First-principles data

| compound | symmetry | functional | states at the Fermi level [per eV per atom] |
|---|---|---|---|
| AgSb2S4 | C2/c, #15 | DFT (r2SCAN) | 0.35 |
| ZrTaNb2 intermetallic | P4/mmm, #123 | DFT (r2SCAN) | 1.55 |
| Sr3YNi2O8 (strontium yttrium nickel oxide) | Amm2, #38 | r²SCAN+U | 0.068 |
| Hf2RhAu6 | C2/m | DFT (r2SCAN) | 0.35 |
| BaTiSe3 (barium titanium selenide) | C222_1, #20 | r²SCAN+rVV10 | 0.054 |
| Fe3Ge (iron germanide) | I4/mmm, #139 | DFT (r2SCAN) | 0.57 |
| Zr5TiAl3 | P63/mcm | DFT (r2SCAN) | 0.76 |
| Zr6MnTe2 (zirconium manganese telluride) | P-62m, #189 | DFT (r2SCAN) | 0.59 |
| Ta4AlC2P | P-6m2, #187 | DFT (r2SCAN) | 0.35 |
| Sr2Zn4Sn3Ge (strontium zinc tin germanide) | P-4m2, #115 | DFT (r2SCAN) | 0.26 |
| MgPt7 intermetallic | Fm-3m, #225 | DFT (r2SCAN) | 1.14 |
| Tb4MgIr intermetallic | F-43m, #216 | DFT (r2SCAN) | 0.77 |